{"compound": "periclase (magnesium oxide)", "system": "titanium-vacancy pair (Ti_Mg–V_O), charge +1, spin 1/2, about C2v symmetry, nucleus: Mg with 5 O at 2.06 to 2.14 Å, 3.0 Å from the atom with the most spin, mean of 2 alike", "method": "DFT-HSE06", "C_Q(²⁵Mg) [MHz]": 1.60, "EFG asymmetry (V_xx − V_yy)/V_zz": 0.65, "local spin population from Voronoi analysis [electrons]": -0.004, "s-projected spin magnetization within the atom's PAW sphere [electrons]": -0.001}